Calculated properties

r2SCAN+D4 gives GeSe (Pca21) a formation energy of -0.20 eV/atom. In the lab, GeSe (Pnma) shows a formation enthalpy of -50.3 kJ/mol (298.15 K, fluorine combustion calorimetry).